When a pair made of W at the Hf position and a Zr vacancy in ordered Hf₀.₅Zr₀.₅O₂ (space group Pc, #7) (polar orthorhombic phase, Hf and Zr in alternate (001) planes, charge -3, spin 1/2, about C1 symmetry, nucleus: W with 7 O at 1.77 to 2.50 Å, part of the defect and with the most spin) is calculated with DD-PBE0 on HSE06 geometries (remark: transition-metal guests' couplings missed their lab check; much of the isotropic part may be the PAW potential's error; the PAW potential made test molecules' isotropic parts too large; the orbital term is left out, and may be large; the isotropic part lacks core polarization), the isotropic ¹⁸³W hyperfine coupling a is -178 MHz. We ran HSE06 band edges on the r2SCAN+rVV10 line-up on a shorted capacitor of wurtzite Zn0.67Mg0.33O (0001) between Mo-ended MoN(0001) electrodes (8 cation planes thick, ordered alloy with zigzag chains of the rarer cation, NiAs-type MoN strained to fit the film, single domain) (remark: this method missed its lab check; an interface reacted; carriers spilled into the film in r2SCAN+rVV10, so barriers and fields reflect a pinned band edge, not the interface) and found that its electron barrier (interface that the polarization points away from) is -0.03 eV, its electron barrier (interface that the polarization points toward) is -0.43 eV, its hole barrier (interface that the polarization points away from) is 3.50 eV and its hole barrier (interface that the polarization points toward) is 3.89 eV. When O₃ on OCH₃-functionalized α-cristobalite SiO₂(101) (4.9 OCH₃ per nm²) (coverage 0.61 per nm², reacted: split into CH2O (with CH2 from the surface, unbound) and O2 (unbound), 1 O-O bond opened) is calculated with RPBE-D3//r2SCAN+rVV10 (remark: not checked against measurements; other products may be lower), the reactive adsorption energy from the gas (negative if exothermic) is -3.18 eV. We ran r2SCAN on migration of the In interstitial in theta-Al₂O₃ (path: the lowest for long-range travel along one line, charge +1) (remark: not checked against measurements) and found that its migration barrier is 1.00 eV. We ran LAK on r2SCAN geometries on a Ga atom (bonded to 5 O at 1.88 to 2.00 Å) (the higher in coupling of 2 such) in amorphous In-Ga oxide (In:Ga = 1:5) (defect-free, quenched sample 5) (remark: such values missed their lab check; a learned potential made the glass) and found that its quadrupole coupling C_Q of ⁷¹Ga is 24.7 MHz. When gaseous NO (name: nitric oxide) is calculated with binary-encounter-Bethe (BEB) theory on G0W0 levels//ωB97X-D3(BJ) (remark: not checked against measurements), the total electron-impact ionization cross section at 10 eV is 0.0117 Å², the total electron-impact ionization cross section at 12 eV is 0.0979 Å², the total electron-impact ionization cross section at 15 eV is 0.220 Å², the total electron-impact ionization cross section at 20 eV is 0.552 Å², the total electron-impact ionization cross section at 30 eV is 1.46 Å² and the total electron-impact ionization cross section at 50 eV is 2.43 Å². We ran HSE06 on r2SCAN geometries on an O atom (neighbours Zn at 1.91 Å (which has 4 O), In at 2.04 Å (4 O), In at 2.11 Å (5 O); 2.33 Å from the defect) at an O vacancy (charge 0; the missing O was bonded to 2 In and 2 Zn; nearest metals Zn at 1.5 Å, In at 1.9 Å, In at 2.3 Å, Zn at 2.3 Å and Zn at 3.5 Å) in amorphous In-Ga-Zn oxide (In:Ga:Zn = 3:1:1) (remark: such values missed their lab check; a learned potential made the glass; it may ionize in a larger cell) and found that its quadrupole coupling C_Q of ¹⁷O is 5.66 MHz and its field-gradient asymmetry η is 0.55. We ran r2SCAN on an O atom (neighbours Ga at 1.83 Å (which has 4 O), Ga at 1.89 Å (4 O), Zn at 2.18 Å (5 O), In at 2.50 Å (6 O); 3.86 Å from the defect) at an O vacancy (charge +2; the missing O was bonded to 3 Ga; nearest metals Ga at 1.9 Å, Ga at 2.1 Å, Ga at 2.4 Å, Ga at 3.3 Å and Ga at 3.3 Å) in amorphous multicomponent oxide with In, Ga and Zn cations in a mole ratio of 1:3:2 (remark: not checked against measurements; a learned potential made the glass; includes a lasting rearrangement of the glass; without the cell's charged background, about 0.2 eV higher per unit of positive charge; with the core hole its sign may differ) and found that its initial-state O 1s binding-energy shift (relative to its element's mean in the defect-free film) is 0.86 eV and its initial-state O 1s binding-energy shift (relative to the same atom without the defect) is 0.72 eV. When the reaction Mo(PF3)* → Mo* + PF3* on Si-terminated hexagonal MoSi2(10-11) is calculated with r2SCAN+rVV10//rev-vdW-DF2 (remark: this method puts whole depositions too far uphill), the reaction energy (each species adsorbed separately) is 0.33 eV. We ran PBEsol on r2SCAN geometries on amorphous In₂O₃ with one added W atom (Fermi energy at midgap) (remark: not checked against measurements; a learned potential made the glass; the cell was lower at charge +4 and +5, which isn't counted) and found that its most stable charge state is 6 e. When a w-AlN(0001) capacitor (W(110) electrodes, shorted, V = 0) (8 cation planes thick, bcc W strained to fit the film, abrupt single-domain model, polarized from bottom to top, with one N vacancy in the layer of cation plane 3 from the bottom, one per 42 Å², neutral cell, planes counted from the interface that the polarization points away from) is calculated with r2SCAN+rVV10 (remark: not checked against measurements), the density of states at the Fermi level in cation plane 7 is 0.0036 per eV per cation and the density of states at the Fermi level in cation plane 8 is 0.020 per eV per cation. When a pair made of Y at the Zr position and an O vacancy in zircon-type ZrSiO₄ (charge -1, atom: O with 1 Si at 1.61 Å, 1 Zr at 2.20 Å and 1 Y at 2.24 Å, 2.2 Å from the defect) is calculated with HSE06 ΔSCF on r2SCAN geometries (remark: such values missed their lab check), the core-level O 1s binding-energy shift (relative to the perfect crystal) is -0.60 eV. We ran r2SCAN+rVV10 on wurtzite BeO (stress-free, lowest unconstrained path found for polarization reversal in 48 formula units) (remark: not checked against measurements) and found that its switching barrier is 62.3 meV per formula unit. When C at the O position in rutile SnO₂ (overall spin moment 1 μB when the defect charge is +5, 0 μB when it is +4, metastable arrangement when it is +5) is calculated with HSE06 (remark: it has rearranged away from the named sites; one charge is never the lowest (negative U); the same atoms are lower as another defect; a lower electronic state was found; an unsure charge correction; such energies were too low in their lab check), the vertical emission energy if radiative (electron capture at charge +5) is 0.87 eV and the vertical photoionization energy (hole release from charge +5) is 1.99 eV. We ran r2SCAN molecular dynamics on the recoil ejection of H from the surface of Si(111) surface capped with one H per outermost atom and then modified by adding HCl at an areal density of 3.5 nm⁻² (single recoil event of 4.468 eV, H knocked outward at 0° to the surface normal, starting 0.20 Å below the highest atom, 1 H-Si bond to the substrate, 1.15 nm² supercell at 0 K) and found that its magnetic moment within the H's atomic spheres (at 1.88 fs) is 0.00 μB, its magnetic moment within the H's atomic spheres (at 4.04 fs) is 0.00 μB, its magnetic moment within the H's atomic spheres (at 6.77 fs) is 0.23 μB, its magnetic moment within the H's atomic spheres (at 10.32 fs) is 0.32 μB and its magnetic moment within the H's atomic spheres (at 16.21 fs) is 0.36 μB. When a single Ti adatom on monolayer WS2 under 3% of biaxial tension is calculated with PBEsol (remark: the same calculation in r2SCAN+rVV10 missed its lab check on barriers; a closer site of lower spin may have been missed), the hopping diffusion barrier in the easiest direction is 0.639 eV. When N at a vacancy of Au near Au on Al's site in AuAl₂ (space group Fm3̄m, #225) is calculated with r2SCAN + defect scattering theory (remark: not checked against measurements; spin-orbit coupling would change it), the residual resistivity in the dilute limit is 21.0 μΩ cm per at.%. We ran LC-ωPBE-D3(BJ)/SMD//B3LYP-D4 with no outer waters on the complexation of aqueous MoO(OH)₃(H₂O) by C₆H₈O₇ to form MoO(C₆H₅O₇)(H₂O)₂ plus 2 H₂O (ligand, in any protonation state: citrate) (remark: not checked against measurements, and ωB97M-V/SMD's mean absolute error on binding constants is 9.3 log units) and found that its log10 of the equilibrium constant at 25 °C is 6.9. When the aqueous cleavage of the B-O bond of B(OH)2-OSi(OH)3 (a cluster model of borosilicate glass) by HF (no further explicit waters, etchant at 1 mol/L, associative path) is calculated with ωB97M-V/SMD//B3LYP-D4 (remark: this method missed its lab check), the electronic energy of the reactant complex relative to the separated reactants is -31.2 kJ/mol, the electronic energy of the first transition state relative to the separated reactants (B-F forms and H transfer) is 33.1 kJ/mol, the electronic energy of the first intermediate relative to the separated reactants (adduct) is 31.0 kJ/mol, the electronic energy of the second transition state relative to the separated reactants (H transfer) is 39.8 kJ/mol, the electronic energy of the second intermediate relative to the separated reactants (adduct) is -40.0 kJ/mol and the electronic energy of the third transition state relative to the separated reactants (B-O breaks and H transfer) is 70.1 kJ/mol. We ran HISS on a gallium vacancy near the interface of Al₂O₃ with the As-terminated (001) surface of In₀.₅Ga₀.₅As (8.3 Å deep in In₀.₅Ga₀.₅As, measured from interface 1 (upper As-terminated (001) face of In₀.₅Ga₀.₅As against Al₂O₃), 4 As neighbours) (remark: one site in one model; a metastable level in HSE06; the defect moves or rebonds away from this site; not converged with the cell's size; a broken-symmetry spin state; the same calculation in HSE06 missed its lab check) and found that its transition level above valence band of In0.5Ga0.5As (0/-1) is 0.78 eV. We ran r2SCAN+rVV10 on rev-vdW-DF2 geometries on an ordered monolayer of the carboxylic acid C12H25NO2 (R-COOH → RCOO* + H*, R = 11-aminoundecyl, H* on a surface anion) on adsorbate-free monoclinic HfO₂(1̄11) surface (2-molecule cell, 4.58 molecules/nm²) (remark: this kind of calculation missed its lab check; such changes were mostly too negative) and found that its change in work function on coating (the step in the vacuum level, with no band bending) is -2.22 eV. We ran HSE06 on Sc on Zr's site in monoclinic ZrO2 (space group P21/c) (charge +1, spin 1, about C1 symmetry, nucleus: Sc with 7 O at 2.10 to 2.22 Å, part of the defect, 2.16 Å from the atom with the most spin) (remark: not checked against measurements; a lower, rearranged state exists; the sign means little, as η is near 1) and found that its quadrupole coupling eQVzz/h of ⁴⁵Sc is 9.31 MHz and its field-gradient asymmetry η is 0.98. When Ta(CH₃)₃Cl₂ adsorbed on the Al-terminated (110) face of Al₃Ta after preadsorption of 3.6 CH₃CH(CH₂)CH₃ species per nm² (1.4 nm² of surface per periodic cell) is calculated with rev-vdW-DF2 (remark: this method missed its lab check on clean surfaces), the adsorption energy (negative if bound) is -0.44 eV. We ran r2SCAN on Ge solute in VN (space group P6̄m2, #187) (element-rich limits at μi = μi(pure element) or where a vacancy formation energy reaches zero, other compounds neglected) (remark: not checked against measurements) and found that its equilibrium activation energy of diffusion as an interstitial, from its most stable site (V-rich) is 8.24 eV and its equilibrium activation energy of diffusion as an interstitial, from its most stable site (N-rich) is 10.30 eV. We ran r2SCAN on the bound H–vacancy pair, with the vacancy on the Ta site, in Ta₅N₆ (space group P6₃/mcm, #193) (minimum-energy V_Ta site, H neighbors: 1 N) (remark: the real crystal is probably full of vacancies, unlike this ideal one) and found that its vibrational energy ħω of H in the fixed host (lowest of three modes) is 88 meV, its vibrational energy ħω of H in the fixed host (middle of three modes) is 124 meV and its vibrational energy ħω of H in the fixed host (highest of three modes) is 376 meV. We ran binary-encounter-Bethe (BEB) theory on G0W0 levels//ωB97X-D3(BJ) on gaseous SiMe2Et (name: ethyldimethylsilicon) (remark: not checked against measurements) and found that its total electron-impact ionization cross section at 50 eV is 16.0 Å², its total electron-impact ionization cross section at 70 eV is 16.5 Å², its total electron-impact ionization cross section at 100 eV is 15.7 Å², its total electron-impact ionization cross section at 200 eV is 12.1 Å², its total electron-impact ionization cross section at 500 eV is 6.88 Å² and its total electron-impact ionization cross section at 1000 eV is 4.12 Å². We ran r2SCAN on cleavage fracture on (110) planes in VAl₃ (space group I4/mmm, #139) (D0₂₂ phase) (remark: this method missed its lab check; r2SCAN probably overstates the clean faces' magnetism; leaves out plastic flow and lattice trapping) and found that its Griffith mode-I fracture toughness (lowest over the crack front's directions) is 1.01 MPa m^0.5 and its Griffith mode-I fracture toughness (highest over the crack front's directions) is 1.08 MPa m^0.5. We ran r2SCAN on Si on In's site next to interstitial H in CuAu-I ordered InGaAs2 (space group P-4m2) (In and Ga in alternate (001) planes (the real alloy is mostly random), charge 0, Cs symmetry, local vibrational mode: the highest of 5, mainly a stretch of Si-H) and found that its share of the mode's kinetic energy (on the defect's H) is 0.97, its share of the mode's kinetic energy (on the defect's Si) is 0.03 and its angle of the motion from the c axis (for the defect's H) is 57 degrees. When Ti-site co-substituted BaTiO₃ perovskite (1 Sc + 1 Nb, 8-f.u. cell) (lowest-energy configuration found, zero stress, space group Cm, pseudocubic axes with a ≤ b ≤ c) is calculated with LDA (remark: not checked against measurements; includes local shifts around the defects), the mean polar displacement of Ti along a is 0.058 Å, the mean polar displacement of Ti along b is 0.058 Å and the mean polar displacement of Ti along c is 0.120 Å. When the reaction Co(iPr-amd)2(g) + Si2H6(g) → Co(s) + 2 SiH3N(C(CH3)(NCH(CH3)2))(CH(CH3)2)(g) (iPr-amd: N,N'-diisopropylacetamidinate) is calculated with r2SCAN+rVV10//rev-vdW-DF2 (remark: this method missed its lab check, putting depositions too far uphill), the electronic reaction energy is -1.91 eV, the reaction free energy with each gas at 1 bar (200 °C) is -1.88 eV, the reaction free energy with each gas at 1 bar (300 °C) is -1.88 eV and the reaction free energy with each gas at 1 bar (400 °C) is -1.89 eV. We ran DD-RSH-CAM on Bi at the Pb position in rock-salt PbSe (space group Fm3̄m, #225) (remark: a further charge may be stable; this method missed its lab check) and found that its highest stable charge is 1 e and its lowest stable charge is 0.00 e. When Ru substituting for Al at the (211) twin boundary of θ-CuAl₂ (solute concentration per unit boundary area: 1.36 nm⁻²) is calculated with LAK + Landauer transport (remark: the same calculation in r2SCAN missed its lab check on pure metals' clean boundaries; may include another fault beside the boundary; may not be converged), the specific resistance added to the clean boundary's is 0.157 fΩ m², the specific resistance is 1.11 fΩ m², the mean electron reflection probability is 50.7 % and the Landauer conductance per area is 0.4592 ×10¹⁵ S/m².